According to r2SCAN+rVV10 with HSE06 band edges, a film of Nd2O2Se (01-11) [P-3m1] on BaTiO3 (100) [Amm2] (remark: 4f levels left out) has a valence-band offset (film minus the substrate) of 1.83 eV and a conduction-band offset (film minus the substrate) of 1.30 eV.
According to r2SCAN+rVV10 with HSE06 band edges, a film of SiC (100) [F-43m] on AgYTe2 (001) [P-421m] has a valence-band offset (film minus the substrate) of -1.50 eV and a conduction-band offset (film minus the substrate) of -0.710 eV.
At the r2SCAN+rVV10 with HSE06 band edges level, a film of WS2 (0001) [P63/mmc] on InSb (111)A [F-43m] shows a valence-band offset (film minus the substrate) of -0.963 eV and a conduction-band offset (film minus the substrate) of 0.452 eV.
According to r2SCAN+rVV10 with HSE06 band edges, a film of BeSe (110) [F-43m] on Cs2ZrCl6 (110) [Fm-3m] has a valence-band offset (film minus the substrate) of 3.02 eV and a conduction-band offset (film minus the substrate) of 1.44 eV.